Computed values

| compound | case | theory | remark | E$_{FS}$^seg, bulk CuAl$_{2}$ substitutional site to CuAl$_{2}$ fracture surface (negative if bound) [eV] |
|---|---|---|---|---|
| S substituting for Cu at the metastable form of the coincidence interface of Al-terminated θ-CuAl2(001) with Ta-terminated WC-type TaN(0001) | 1 solute per 1.08 nm², 3:15 surface unit cell match, twist angle 15°, TaN strain 0.1% and -3.7% | r2SCAN meta-GGA | not checked against measurements; an idealized interface, with no sites tried inside the TaN; the clean interface may be only metastable; a lower, rearranged form isn't counted; the host has moments that may be an artifact; the conductor would break within itself first; the fracture surfaces are metastable | -2.58 |